Simulation summary

We ran HSE06 ΔSCF on r2SCAN+rVV10 geometries on a surface Al atom (bonded to 4 O, and to O of the adsorbate; 1.1 Å below the adsorbate-free surface's top heavy atom) beside intact adsorbed MeOH on bare amorphous Al2O3 (coverage 0.90 per nm²) (remark: one small patch, and a learned potential made the glass; at best metastable, as a reacted form is lower) and found that its core-level Al 2p3/2 binding-energy shift (relative to the substrate's own line) is 0.42 eV.

We ran PBEsol ΔSCF on r2SCAN+rVV10 geometries on an Al atom (in C6H19AlN3; bonded to 3 N, and to O of the surface) of reacted Al(NMe2)3 (turned into C6H19AlN3 (with H from the slab, on O)) on Si(100)-(2×1), with one OH and one H on each dimer, and every OH on the same side of the row (coverage 0.85 per nm²) (remark: not checked against measurements; the surface is metastable, as it has a lower form; other products may be lower) and found that its core-level Al 2p3/2 binding-energy shift (relative to Al bonded to 3 N in gaseous Al(NMe2)3) is -0.73 eV.

We ran PBEsol ΔSCF on r2SCAN+rVV10 geometries on a surface Al atom (bonded to 3 N, and to O of the adsorbate; 1.8 Å below the adsorbate-free surface's top heavy atom; Al-N 1.88 to 1.89 Å, Al-adsorbate O 1.77 Å) beside intact adsorbed acetylacetone (enol) on AlN(0001) with 3/4 ML of F (1 ML = one per top-layer Al atom) (adsorbate coverage of 1.00 per nm²) (remark: its lab check passed, but had no case like this; the slab has an unscreened polarization field; the slab's own field lowers the top's lines by roughly 0.55 eV against the substrate's; a bond of the surface opens) and found that its core-level Al 2p3/2 binding-energy shift (relative to the substrate's own line) is -0.01 eV.

When an Al atom (in C2H6Al; bonded to 2 C, and to 2 O of the surface) of the adsorbed product of the step O-H* + AlMe3 → O-AlMe2* + CH4 on hydroxylated SnO2(110) surface of rutile carrying 4.7 terminal plus 4.7 bridging OH per nm² (adsorbate coverage of 0.78 per nm²) is calculated with PBEsol ΔSCF on r2SCAN+rVV10 geometries (remark: not checked against measurements; the product may have lower forms), the core-level Al 2p3/2 binding-energy shift (relative to Al bonded to 3 C in gaseous AlMe3) is -1.26 eV.

We ran r2SCAN ΔSCF on r2SCAN+rVV10 geometries on an Al atom (bonded to H and 2 C) of intact adsorbed AlHMe2 on bare Ir(111) slab (adsorbate coverage of 0.98 per nm²) (remark: not checked against measurements; at best metastable, as a reacted form is lower; a charge-transfer final state, so the main line may lie higher) and found that its core-level Al 2p3/2 binding-energy shift (relative to Al bonded to H and 2 C in gaseous AlHMe2, after adding the adsorbate-free surface's work function) is -0.96 eV and its final-state (screening) part of the Al 2p3/2 shift (relative to Al bonded to H and 2 C in gaseous AlHMe2, after adding the adsorbate-free surface's work function) is -2.37 eV.

We ran PBEsol ΔSCF on r2SCAN+rVV10 geometries on an Al atom (bonded to 3 N, and to 3 Mo of the surface) of intact adsorbed Al(NMe2)3 on bare Mo(110) slab (adsorbate coverage of 0.89 per nm²) (remark: not checked against measurements) and found that its core-level Al 2p3/2 binding-energy shift (relative to Al bonded to 3 N in gaseous Al(NMe2)3, after adding the adsorbate-free surface's work function) is -0.50 eV.

We ran HSE06 ΔSCF on r2SCAN+rVV10 geometries on an Al atom (in CH3AlCl; bonded to C and Cl, and to 2 O of the surface) of reacted AlMe2Cl (split into CH3AlCl (on Ga and O) and CH3 (on Ga)) on pristine β-Ga2O3(010) (adsorbate coverage of 0.73 per nm²) (remark: not checked against measurements; the surface is metastable, as it has a lower form; other products may be lower) and found that its core-level Al 2p3/2 binding-energy shift (relative to Al bonded to 2 C and Cl in gaseous AlMe2Cl) is -0.42 eV.

When an Al atom (in C2H5Al; bonded to 2 C, and to 3 Ta of the surface) of reacted AlMe2Cl (split into C2H5Al (on Ta), H (on Ta) and Cl (on Ta)) on bare Ta(110) slab (adsorbate coverage of 0.81 per nm²) is calculated with r2SCAN ΔSCF on r2SCAN+rVV10 geometries (remark: not checked against measurements; other products may be lower), the core-level Al 2p3/2 binding-energy shift (relative to Al bonded to 2 C and Cl in gaseous AlMe2Cl, after adding the adsorbate-free surface's work function) is -3.13 eV, the initial-state part of the Al 2p3/2 shift (relative to Al bonded to 2 C and Cl in gaseous AlMe2Cl, after adding the adsorbate-free surface's work function) is 0.31 eV and the final-state (screening) part of the Al 2p3/2 shift (relative to Al bonded to 2 C and Cl in gaseous AlMe2Cl, after adding the adsorbate-free surface's work function) is -3.44 eV.